crystal & case & method & remark & stable charge with the Fermi level at the VBM of amorphous Al2O3 [e] & stable charge with the Fermi level at the CBM of amorphous Al2O3 [e] \\
\hline
V_O with added H near the a-Al$_{2}$O$_{3}$/a-SiO$_{2}$ interface & 1.7 Å into the a-SiO$_{2}$ from interface 1 & r2SCAN & one site in one model; shallow levels aren't counted; the passivant doesn't stay bonded at the defect & 3 & -1 \\